Computed values

* Al$_{4}$NiRhRuCu in Pmm2, +2.25% shear strain between [100] and [010]: PBEsol electronic density of states near the Fermi level (within about 0.2 eV) 0.457 states/eV per atom, strain energy E$_{s}$ 2.543 meV atom⁻¹, τ$_{shear}$ 2.824 GPa